ordered MoS₁.₅Te₀.₅ in No. 156, -4.5% (0001) biaxial strain, out-of-plane dimension fixed by r2SCAN+D3(BJ) → average nearest-neighbour interatomic distance 2.429 Å, shortest Mo–X distance (X in the first shell) 2.367 Å, maximum distance from Mo to its first-shell neighbors 2.685 Å